First-principles data

| Crystal | System | Method | Remark | Result |
|---|---|---|---|---|
| amorphous In-Ga-O with In:Ga = 1:1 | O atom (neighbours Ga at 1.89 Å (which has 4 O), Ga at 1.91 Å (3 O), Ga at 2.02 Å (5 O); 3.48 Å from the defect) at an O vacancy (charge +1; the missing O was bonded to 3 Ga; nearest metals Ga at 2.0 Å, Ga at 2.0 Å, Ga at 2.4 Å, In at 3.4 Å and Ga at 3.7 Å) | LAK on r2SCAN geometries | not checked against measurements; a learned potential made the glass; it may ionize in a larger cell; this form is never the stable one in HSE06 | ¹⁷O isotropic hyperfine coupling constant -51.4 MHz; ¹⁷O HFC tensor principal value of least magnitude -43.0 MHz; ¹⁷O HFC tensor principal value of intermediate magnitude -43.2 MHz; largest-magnitude principal component of the oxygen-17 hyperfine interaction -67.9 MHz |
| amorphous Al₂O₃ slab bearing 7.2 OH per square nanometer of surface | band of the Al-O stretch of OH bonded to Al (mixed with the bend of OH bonded to Al; motion of the slab's own bonds; the 2nd highest in wavenumber of 3 such; one mode per cell), cell area 1.1 nm² | r2SCAN+rVV10 | not checked against measurements; one small patch, and a learned potential made the glass | infrared intensity per cell for polarization perpendicular to the surface 6.6 km/mol |